DFT results

compound	symmetry	case	theory	remark	result
Sn$_2$TiSe$_6$	C2/m	uniaxial strain ∥ [010]: -1.5%	PBE+D3(BJ)	-	electronic DOS in a window of about ±0.2 eV centered on the Fermi energy 0.312 states/eV per atom; energy difference ΔE with respect to the unstrained lattice 1.420 meV/atom; longitudinal stress in uniaxial tension (+) or compression (−) -1.053 GPa
CoCuAl4	P4/mmm	-	PBEsol	-	electronic DOS in a window of about ±0.2 eV centered on the Fermi energy 0.489 states/eV per atom
Al$_7$Co	Pmmm	ε$_{biax}$ = +0.5% in the (001) plane	PBEsol	-	electronic DOS in a window of about ±0.2 eV centered on the Fermi energy 0.359 states/eV per atom; energy difference ΔE with respect to the unstrained lattice 0.437 meV/atom; average in-plane stress (tensile positive) 0.979 GPa
ZnGeN$_2$	P$\bar{6}$m2	-	vdW-DF-cx	doubtful	electronic DOS in a window of about ±0.2 eV centered on the Fermi energy 0.331 states/eV per atom
V	Im$\bar{3}$m	under 3 GPa	WC	-	electronic DOS in a window of about ±0.2 eV centered on the Fermi energy 1.683 states/eV per atom; mean carrier speed at the Fermi energy 4.157 10⁵ m/s
rock-salt HfN	-	ε$_{biax}$ = +3% in the (001) plane	LDA	-	electronic DOS in a window of about ±0.2 eV centered on the Fermi energy 0.301 states/eV per atom; mean carrier speed at the Fermi energy 10.80 10⁵ m/s; energy difference ΔE with respect to the unstrained lattice 41.57 meV/atom; average in-plane stress (tensile positive) 18.44 GPa
FePSe$_3$	R$\bar{3}$	under 6 GPa	PBEsol	doubtful	electronic DOS in a window of about ±0.2 eV centered on the Fermi energy 0.472 states/eV per atom
AlAg$_5$La$_2$	R$\bar{3}$m	-	r²SCAN	-	electronic DOS in a window of about ±0.2 eV centered on the Fermi energy 0.511 states/eV per atom
rutile RuO$_2$	-	uniaxial strain ∥ [001]: -0.5%	PBE	-	electronic DOS in a window of about ±0.2 eV centered on the Fermi energy 0.557 states/eV per atom
breithauptite (NiSb)	-	-	PBE	-	electronic DOS in a window of about ±0.2 eV centered on the Fermi energy 0.549 states/eV per atom; mean carrier speed at the Fermi energy 5.902 10⁵ m/s
Ru$_3$LaSi$_2$	P6/mmm	-	PBEsol	doubtful	electronic DOS in a window of about ±0.2 eV centered on the Fermi energy 0.943 states/eV per atom
Zn$_3$Cu$_2$O$_5$	Imm2	-	PBEsol	-	electronic DOS in a window of about ±0.2 eV centered on the Fermi energy 0.558 states/eV per atom; spin polarisation near the Fermi level -26.13 %; maximum spin magnetic moment on a single atom 0.354 μ_B